First-principles data

| formula | symmetry | case | functional | remark | result |
|---|---|---|---|---|---|
| CaV2O6 | C2/m | - | DFT-PBEsol | - | frequency of the lowest Γ-point optical mode (negative values denote imaginary frequencies) 82.36 cm^-1 |
| KLaPbSeTe2 | Cmcm, #63 | - | MACE-MPA-0 (machine-learned potential) | - | frequency of the lowest Γ-point optical mode (negative values denote imaginary frequencies) 11.07 cm^-1 |
| copper indium selenide (CuInSe2) | P-4m2, #115 | under biaxial strain of +3% in the (001) plane | rSCAN | - | elastic strain energy 8.547 meV/atom; average in-plane normal stress (+ tensile, − compressive) 1.866 GPa |
| Al4GaInN5As | Cm, #8 | - | SOGGA11 | - | ΔEf -0.7 eV atom⁻¹ |
| BAl3SbAs3 | P3m1 | - | DFT-PBEsol | - | volume per atom 22 Å^3/atom |
| TiSi3C4 | P-4m2, #115 | - | SevenNet-0 (machine-learned potential) | - | volume per atom 11 Å^3/atom |
| intermetallic CaYSn2 | P4/mmm, #123 | - | HSEsol | - | elastic stiffness constant C44 28.68 GPa; Poisson's ratio (Voigt–Reuss–Hill average) 0.287; isotropic aggregate VP 4.013 km/s; S-wave velocity of the polycrystalline material 2.193 km/s; Debye temperature from elastic wave velocities 244.4 K |
| titanium ruthenium silicide (TiRuSi) | Pnma, #62 | - | mBEEF | - | calculated band-gap energy 0.0 eV |
| rubidium gold silicide (RbAu3Si) | R3m, #160 | under biaxial strain of +0.5% in the (11-20) plane | DFT-r2SCAN | - | volume per atom 24 Å^3/atom |
| B4PAsSb2 | R3m, #160 | under uniaxial strain of +1% in the [11-20] direction, other dimensions fixed | DFT-PBEsol | - | elastic strain energy 1.246 meV/atom; applied uniaxial stress (σ > 0 for tension) 2.608 GPa |
| CuTiGe | I4/mmm | - | PBEsol+SOC | - | density of states within about 0.2 eV of the Fermi energy 0.375 states/eV per atom |
| Sn3TeSeI2 | Cm, #8 | - | OFR2 | doubtful | mh* (harmonic average over directions) 0.311 m0 |